Computed values

Q: What does HSE06 give for monoclinic MoZnO₄ [P2/c]?
A: The theoretical direct band gap is 3.55 eV.
As measured, it has a band gap of 3.22 eV (wolframite).

Task: estimate the Boltzmann equation in r2SCAN result for Zn3BeS4 [R3m].
Answer: ratio of κ_L in the most conductive direction to that in the least conductive at 300 K (Boltzmann transport, r²SCAN) 1.15, smallest eigenvalue of the κ_L tensor at 300 K (r2SCAN-BTE) 16.82 W/(m K), mean phonon Γ/ω (r2SCAN, 300 K) 1.2 % and average lattice thermal conductivity at 300 K from the Boltzmann transport equation with r2SCAN 18.48 W/(m K)

Q: What does r²SCAN give for hexagonal Ba₅As₃ [P6₃/mcm] (remark: the magnetic order is undecided)?
A: The maximum local magnetic moment is 0.06 Bohr magnetons and the μ_0M is 0.04 T.

Q: What does PBEsol give for the (221) CsCl-type AlOs surface?
A: The surface energy σ is 2.83 J/m².

Q: What does r²SCAN give for the (10-13) trigonal CuLuTe₂ surface [P3m1]?
A: The surface energy σ is 0.32 J/m².

Q: What does r2SCANh give for orthorhombic Al₂SrS₄ [Fddd]?
A: The static dielectric constant κ is 7.7.

Task: estimate the r2SCANh result for tetragonal Zn₂SiS₄ [I-42m].
Answer: magnetic moment 0.00 μ_B/atom

Task: estimate the r2SCAN+rVV10 result for tetragonal Fe₂SrP₂ [I4/mmm].
Answer: formation enthalpy -0.79 eV/atom

Task: estimate the r2SCAN+rVV10 result for the (110) tetragonal Al₂TeSe₂ surface [I4₁md].
Answer: ionization potential (IP) 5.61 eV

Q: What does HSE06+D3 give for rhombohedral Ca₂TeI₂ [R-3m]?
A: The formation enthalpy is -1.86 eV/atom.

Task: estimate the r2SCAN, from the optical spectrum result for tetragonal La₂SbO [P4/nmm].
Answer: Drude plasma energy ħω_p 3.24 eV

Q: What does HSE06 give for orthorhombic CuKS [Pnma] (remark: with a line 87% as strong at 160 cm⁻¹)?
A: The position of the strongest Raman peak between 150 and 450 cm⁻¹ (HSE06) is 337 cm⁻¹.